{"compound": "tetragonal TaRuCoGa", "space_group": "P4/nmm", "method": "DFT-PBEsol", "electronic density of states near the Fermi level (within about 0.4 eV) [states/eV per atom]": 0.494, "total energy with respect to the F4̄3m-ordered phase [meV per atom]": -60.91}
{"compound": "orthorhombic In₇Pb₅", "space_group": "Pmm2", "system": "+2.25% biaxial strain in the (001) plane", "method": "SOGGA11", "electronic density of states near the Fermi level (within about 0.4 eV) [states/eV per atom]": 0.505}
{"compound": "orthorhombic Ti₄CdAu", "space_group": "Pmmn", "method": "DFT-r2SCAN", "remark": "doubtful: it relaxed to a cell whose proportions differ from the given one's by over 8%", "electronic density of states near the Fermi level (within about 0.4 eV) [states/eV per atom]": 0.883, "isotropic shear modulus μ (Hill approximation) [GPa]": 38.49, "polycrystalline Young's modulus (Hill) [GPa]": 104.8, "Poisson's ratio νH in the Hill approximation": 0.362, "longitudinal sound velocity vl (polycrystalline) [km s⁻¹]": 4.741, "transverse sound velocity vt of the polycrystalline aggregate [km s⁻¹]": 2.206}
{"compound": "triclinic Sc₄CSeS₂", "space_group": "P1̄", "system": "+2.4% biaxial strain in the (001) plane", "method": "SOGGA", "electronic density of states near the Fermi level (within about 0.4 eV) [states/eV per atom]": 0.353}
{"compound": "tetragonal Zr₅Al₃", "space_group": "I4/mcm", "system": "-2.25% uniaxial strain along [001]", "method": "DFT-r2SCAN", "remark": "doubtful: the average over energy may be far from the value at the Fermi level itself, and can even change the other way", "electronic density of states near the Fermi level (within about 0.4 eV) [states/eV per atom]": 1.033}
{"compound": "orthorhombic AuIn₂", "space_group": "Pnma", "system": "+0.8% biaxial strain in the (100) plane", "method": "DFT-PBEsol", "electronic density of states near the Fermi level (within about 0.4 eV) [states/eV per atom]": 0.387, "strain energy Es [meV per atom]": 0.793, "average in-plane normal stress (+ tensile, − compressive) [GPa]": 0.622}
{"compound": "NbMoSe4", "space_group": "P-3m1", "system": "+1.5% uniaxial strain along [11-20]", "method": "DFT (LDA)", "electronic density of states near the Fermi level (within about 0.4 eV) [states/eV per atom]": 0.404}
{"compound": "cubic TaMo₁₅", "space_group": "Pm3̄m", "system": "+1.5% biaxial strain in the (001) plane", "method": "DFT-PBEsol", "electronic density of states near the Fermi level (within about 0.4 eV) [states/eV per atom]": 0.612, "average in-plane normal stress (+ tensile, − compressive) [GPa]": 7.928}
{"compound": "cubic BaPtSn", "space_group": "P2₁3", "method": "DFT-PBEsol", "electronic density of states near the Fermi level (within about 0.4 eV) [states/eV per atom]": 0.332}
{"compound": "Ti8CoIr", "space_group": "P21/m", "system": "+0.75% shear strain between [001] and [100]", "method": "DFT (LDA)", "electronic density of states near the Fermi level (within about 0.4 eV) [states/eV per atom]": 1.322}
{"compound": "CuGaS2", "space_group": "F-43m", "method": "BEEF-vdW", "electronic density of states near the Fermi level (within about 0.4 eV) [states/eV per atom]": 0.253}
{"compound": "cubic LuNi₄Cu₃O₁₂", "space_group": "Im3̄", "method": "DFT-PBEsol", "electronic density of states near the Fermi level (within about 0.4 eV) [states/eV per atom]": 0.490, "isotropic shear modulus μ (Hill approximation) [GPa]": 88.64, "polycrystalline Young's modulus (Hill) [GPa]": 235.8, "single-crystal elastic constant C11 [GPa]": 345.3, "single-crystal elastic constant C12 [GPa]": 174.6, "single-crystal elastic constant C44 [GPa]": 90.90}
{"compound": "AgAuCu2In8", "space_group": "I4/mmm", "method": "DFT-PBEsol", "electronic density of states near the Fermi level (within about 0.4 eV) [states/eV per atom]": 0.350}
{"compound": "MnAl12", "space_group": "Im-3", "method": "DFT-r2SCAN", "electronic density of states near the Fermi level (within about 0.4 eV) [states/eV per atom]": 0.266}
{"compound": "MnFePtCo", "space_group": "Imm2", "system": "-3.6% uniaxial strain along [100], other dimensions held", "method": "DFT (LDA)", "electronic density of states near the Fermi level (within about 0.4 eV) [states/eV per atom]": 1.418, "largest atomic spin magnetic moment [Bohr magnetons]": 1.922}
{"compound": "tetragonal Bi₈O₈Te₃S", "space_group": "P4/mmm", "system": "+3% shear strain between [110] and [001]", "method": "DFT-PBEsol", "electronic density of states near the Fermi level (within about 0.4 eV) [states/eV per atom]": 0.043, "strain energy Es [meV per atom]": 1.214, "shear stress τ [GPa]": 0.690}